Au4S3Sr [No. 12] by PET-MAD, harmonic, on a structure that the potential relaxed and DFT didn't => lowest Γ-point optical phonon frequency from a machine-learned potential (negative if imaginary) 7 cm^-1, highest Γ-point phonon frequency without LO-TO splitting (machine-learning potential) 379 cm^-1, phonon ω_min over cell-doubling q (ML potential, < 0 if imaginary) -7 cm^-1, highest phonon wavenumber calculated with a machine-learning force field 381 cm^-1
AlMo3O6 [No. 148] by PET-MAD, harmonic, on a structure that the potential relaxed and DFT didn't => lowest Γ-point optical phonon frequency from a machine-learned potential (negative if imaginary) 135 cm^-1, highest Γ-point phonon frequency without LO-TO splitting (machine-learning potential) 794 cm^-1, phonon ω_min over cell-doubling q (ML potential, < 0 if imaginary) 72 cm^-1, MLIP minimum phonon frequency ω_min (negative if imaginary, otherwise 0) 0 cm^-1, highest phonon wavenumber calculated with a machine-learning force field 794 cm^-1, average vibrational frequency calculated with a machine-learned force field 395 cm^-1
Ag2HfO3 [No. 173] by PET-MAD, harmonic, on a structure that the potential relaxed and DFT didn't => lowest Γ-point optical phonon frequency from a machine-learned potential (negative if imaginary) 22 cm^-1, highest Γ-point phonon frequency without LO-TO splitting (machine-learning potential) 721 cm^-1, phonon ω_min over cell-doubling q (ML potential, < 0 if imaginary) 14 cm^-1, MLIP minimum phonon frequency ω_min (negative if imaginary, otherwise 0) 0 cm^-1, highest phonon wavenumber calculated with a machine-learning force field 721 cm^-1, average vibrational frequency calculated with a machine-learned force field 277 cm^-1
As4Ba3CuLa [No. 6] by PET-MAD, harmonic, on a structure that the potential relaxed and DFT didn't => lowest Γ-point optical phonon frequency from a machine-learned potential (negative if imaginary) -35 cm^-1, highest Γ-point phonon frequency without LO-TO splitting (machine-learning potential) 255 cm^-1, phonon ω_min over cell-doubling q (ML potential, < 0 if imaginary) -35 cm^-1, MLIP minimum phonon frequency ω_min (negative if imaginary, otherwise 0) -35 cm^-1, highest phonon wavenumber calculated with a machine-learning force field 257 cm^-1
Bi2O6Pt [No. 150] by PET-MAD, harmonic, on a structure that the potential relaxed and DFT didn't => lowest Γ-point optical phonon frequency from a machine-learned potential (negative if imaginary) 68 cm^-1, highest Γ-point phonon frequency without LO-TO splitting (machine-learning potential) 624 cm^-1, phonon ω_min over cell-doubling q (ML potential, < 0 if imaginary) 35 cm^-1, MLIP minimum phonon frequency ω_min (negative if imaginary, otherwise 0) 0 cm^-1, highest phonon wavenumber calculated with a machine-learning force field 625 cm^-1, average vibrational frequency calculated with a machine-learned force field 309 cm^-1
O6Sc2SnTi [No. 147] by PET-MAD, harmonic, on a structure that the potential relaxed and DFT didn't => lowest Γ-point optical phonon frequency from a machine-learned potential (negative if imaginary) 67 cm^-1, highest Γ-point phonon frequency without LO-TO splitting (machine-learning potential) 720 cm^-1, phonon ω_min over cell-doubling q (ML potential, < 0 if imaginary) 5 cm^-1, MLIP minimum phonon frequency ω_min (negative if imaginary, otherwise 0) 0 cm^-1, highest phonon wavenumber calculated with a machine-learning force field 722 cm^-1, average vibrational frequency calculated with a machine-learned force field 351 cm^-1
CaIr5Si3 [No. 62] by PET-MAD, harmonic, on a structure that the potential relaxed and DFT didn't => lowest Γ-point optical phonon frequency from a machine-learned potential (negative if imaginary) 48 cm^-1, highest Γ-point phonon frequency without LO-TO splitting (machine-learning potential) 481 cm^-1, phonon ω_min over cell-doubling q (ML potential, < 0 if imaginary) 31 cm^-1, MLIP minimum phonon frequency ω_min (negative if imaginary, otherwise 0) 0 cm^-1, highest phonon wavenumber calculated with a machine-learning force field 481 cm^-1, average vibrational frequency calculated with a machine-learned force field 215 cm^-1
S5SbScSn [No. 11] by PET-MAD, harmonic, on a structure that the potential relaxed and DFT didn't => lowest Γ-point optical phonon frequency from a machine-learned potential (negative if imaginary) 35 cm^-1, highest Γ-point phonon frequency without LO-TO splitting (machine-learning potential) 345 cm^-1, phonon ω_min over cell-doubling q (ML potential, < 0 if imaginary) 12 cm^-1, MLIP minimum phonon frequency ω_min (negative if imaginary, otherwise 0) 0 cm^-1, highest phonon wavenumber calculated with a machine-learning force field 345 cm^-1, average vibrational frequency calculated with a machine-learned force field 192 cm^-1
Zr3TiN5 [Cmcm] by PET-MAD, harmonic, on a structure that the potential relaxed and DFT didn't => lowest Γ-point optical phonon frequency from a machine-learned potential (negative if imaginary) 69 cm^-1, highest Γ-point phonon frequency without LO-TO splitting (machine-learning potential) 658 cm^-1, phonon ω_min over cell-doubling q (ML potential, < 0 if imaginary) 44 cm^-1, MLIP minimum phonon frequency ω_min (negative if imaginary, otherwise 0) 0 cm^-1, highest phonon wavenumber calculated with a machine-learning force field 668 cm^-1, average vibrational frequency calculated with a machine-learned force field 365 cm^-1
Cr2O5V [No. 2] by PET-OMat, harmonic, on a structure that the potential relaxed and DFT didn't => lowest Γ-point optical phonon frequency from a machine-learned potential (negative if imaginary) 175 cm^-1, highest Γ-point phonon frequency without LO-TO splitting (machine-learning potential) 714 cm^-1, phonon ω_min over cell-doubling q (ML potential, < 0 if imaginary) 96 cm^-1, MLIP minimum phonon frequency ω_min (negative if imaginary, otherwise 0) 0 cm^-1, highest phonon wavenumber calculated with a machine-learning force field 778 cm^-1, average vibrational frequency calculated with a machine-learned force field 397 cm^-1
CoCu2Se3 [No. 150] by PET-MAD, harmonic, on a structure that the potential relaxed and DFT didn't => lowest Γ-point optical phonon frequency from a machine-learned potential (negative if imaginary) -34 cm^-1, highest Γ-point phonon frequency without LO-TO splitting (machine-learning potential) 297 cm^-1, phonon ω_min over cell-doubling q (ML potential, < 0 if imaginary) -34 cm^-1, MLIP minimum phonon frequency ω_min (negative if imaginary, otherwise 0) -34 cm^-1, highest phonon wavenumber calculated with a machine-learning force field 297 cm^-1
AgO6PSc2 [No. 14] by PET-MAD, harmonic, on a structure that the potential relaxed and DFT didn't => lowest Γ-point optical phonon frequency from a machine-learned potential (negative if imaginary) 53 cm^-1, highest Γ-point phonon frequency without LO-TO splitting (machine-learning potential) 1083 cm^-1, phonon ω_min over cell-doubling q (ML potential, < 0 if imaginary) 38 cm^-1, MLIP minimum phonon frequency ω_min (negative if imaginary, otherwise 0) 0 cm^-1, highest phonon wavenumber calculated with a machine-learning force field 1097 cm^-1, average vibrational frequency calculated with a machine-learned force field 404 cm^-1
Ba5NiO2 [No. 12] by PET-OMat, harmonic, on a structure that the potential relaxed and DFT didn't => lowest Γ-point optical phonon frequency from a machine-learned potential (negative if imaginary) -4 cm^-1, highest Γ-point phonon frequency without LO-TO splitting (machine-learning potential) 381 cm^-1, phonon ω_min over cell-doubling q (ML potential, < 0 if imaginary) -4 cm^-1, highest phonon wavenumber calculated with a machine-learning force field 381 cm^-1
Ti4C [R-3m] by PET-MAD, harmonic, on a structure that the potential relaxed and DFT didn't => lowest Γ-point optical phonon frequency from a machine-learned potential (negative if imaginary) 81 cm^-1, highest Γ-point phonon frequency without LO-TO splitting (machine-learning potential) 652 cm^-1, phonon ω_min over cell-doubling q (ML potential, < 0 if imaginary) 45 cm^-1, MLIP minimum phonon frequency ω_min (negative if imaginary, otherwise 0) 0 cm^-1, highest phonon wavenumber calculated with a machine-learning force field 702 cm^-1, average vibrational frequency calculated with a machine-learned force field 299 cm^-1
F6NbSn [No. 64] by PET-MAD, harmonic, on a structure that the potential relaxed and DFT didn't => lowest Γ-point optical phonon frequency from a machine-learned potential (negative if imaginary) 49 cm^-1, highest Γ-point phonon frequency without LO-TO splitting (machine-learning potential) 568 cm^-1, phonon ω_min over cell-doubling q (ML potential, < 0 if imaginary) 29 cm^-1, MLIP minimum phonon frequency ω_min (negative if imaginary, otherwise 0) 0 cm^-1, highest phonon wavenumber calculated with a machine-learning force field 568 cm^-1, average vibrational frequency calculated with a machine-learned force field 266 cm^-1
F2NTa [No. 14] by PET-MAD, harmonic, on a structure that the potential relaxed and DFT didn't => lowest Γ-point optical phonon frequency from a machine-learned potential (negative if imaginary) 94 cm^-1, highest Γ-point phonon frequency without LO-TO splitting (machine-learning potential) 848 cm^-1, phonon ω_min over cell-doubling q (ML potential, < 0 if imaginary) 14 cm^-1, MLIP minimum phonon frequency ω_min (negative if imaginary, otherwise 0) 0 cm^-1, highest phonon wavenumber calculated with a machine-learning force field 858 cm^-1, average vibrational frequency calculated with a machine-learned force field 351 cm^-1
As2Se3 [No. 12] by a learned potential, harmonic, on a structure that the potential relaxed and DFT didn't => lowest Γ-point optical phonon frequency from a machine-learned potential (negative if imaginary) 46 cm^-1, highest Γ-point phonon frequency without LO-TO splitting (machine-learning potential) 254 cm^-1, phonon ω_min over cell-doubling q (ML potential, < 0 if imaginary) 26 cm^-1, MLIP minimum phonon frequency ω_min (negative if imaginary, otherwise 0) 0 cm^-1, highest phonon wavenumber calculated with a machine-learning force field 302 cm^-1, average vibrational frequency calculated with a machine-learned force field 136 cm^-1
S2SrZn [No. 62] by PET-MAD, harmonic, on a structure that the potential relaxed and DFT didn't => lowest Γ-point optical phonon frequency from a machine-learned potential (negative if imaginary) 39 cm^-1, highest Γ-point phonon frequency without LO-TO splitting (machine-learning potential) 365 cm^-1, phonon ω_min over cell-doubling q (ML potential, < 0 if imaginary) 27 cm^-1, MLIP minimum phonon frequency ω_min (negative if imaginary, otherwise 0) 0 cm^-1, highest phonon wavenumber calculated with a machine-learning force field 370 cm^-1, average vibrational frequency calculated with a machine-learned force field 173 cm^-1
BaN4Ti2Zn [No. 198] by PET-MAD, harmonic, on a structure that the potential relaxed and DFT didn't => lowest Γ-point optical phonon frequency from a machine-learned potential (negative if imaginary) 86 cm^-1, highest Γ-point phonon frequency without LO-TO splitting (machine-learning potential) 913 cm^-1, phonon ω_min over cell-doubling q (ML potential, < 0 if imaginary) 64 cm^-1, MLIP minimum phonon frequency ω_min (negative if imaginary, otherwise 0) 0 cm^-1, highest phonon wavenumber calculated with a machine-learning force field 939 cm^-1, average vibrational frequency calculated with a machine-learned force field 352 cm^-1
AgBi2RbSn [No. 164] by PET-MAD, harmonic, on a structure that the potential relaxed and DFT didn't => lowest Γ-point optical phonon frequency from a machine-learned potential (negative if imaginary) 3 cm^-1, highest Γ-point phonon frequency without LO-TO splitting (machine-learning potential) 159 cm^-1, phonon ω_min over cell-doubling q (ML potential, < 0 if imaginary) -20 cm^-1, MLIP minimum phonon frequency ω_min (negative if imaginary, otherwise 0) -20 cm^-1, highest phonon wavenumber calculated with a machine-learning force field 172 cm^-1
MoN6Zr3 [No. 11] by PET-MAD, harmonic, on a structure that the potential relaxed and DFT didn't => lowest Γ-point optical phonon frequency from a machine-learned potential (negative if imaginary) -69 cm^-1, highest Γ-point phonon frequency without LO-TO splitting (machine-learning potential) 928 cm^-1, phonon ω_min over cell-doubling q (ML potential, < 0 if imaginary) -53 cm^-1, MLIP minimum phonon frequency ω_min (negative if imaginary, otherwise 0) -69 cm^-1, highest phonon wavenumber calculated with a machine-learning force field 942 cm^-1
In2O6SnZn [No. 54] by PET-MAD, harmonic, on a structure that the potential relaxed and DFT didn't => lowest Γ-point optical phonon frequency from a machine-learned potential (negative if imaginary) 82 cm^-1, highest Γ-point phonon frequency without LO-TO splitting (machine-learning potential) 665 cm^-1, phonon ω_min over cell-doubling q (ML potential, < 0 if imaginary) 49 cm^-1, MLIP minimum phonon frequency ω_min (negative if imaginary, otherwise 0) 0 cm^-1, highest phonon wavenumber calculated with a machine-learning force field 680 cm^-1, average vibrational frequency calculated with a machine-learned force field 335 cm^-1
Ba3P4Sb2 [No. 2] by PET-MAD, harmonic, on a structure that the potential relaxed and DFT didn't => lowest Γ-point optical phonon frequency from a machine-learned potential (negative if imaginary) -18 cm^-1, highest Γ-point phonon frequency without LO-TO splitting (machine-learning potential) 408 cm^-1, phonon ω_min over cell-doubling q (ML potential, < 0 if imaginary) -24 cm^-1, MLIP minimum phonon frequency ω_min (negative if imaginary, otherwise 0) -24 cm^-1, highest phonon wavenumber calculated with a machine-learning force field 409 cm^-1
BaTa3Zn5 [P-6m2] by PET-MAD, harmonic, on a structure that the potential relaxed and DFT didn't => lowest Γ-point optical phonon frequency from a machine-learned potential (negative if imaginary) 7 cm^-1, highest Γ-point phonon frequency without LO-TO splitting (machine-learning potential) 312 cm^-1, phonon ω_min over cell-doubling q (ML potential, < 0 if imaginary) -7 cm^-1, highest phonon wavenumber calculated with a machine-learning force field 312 cm^-1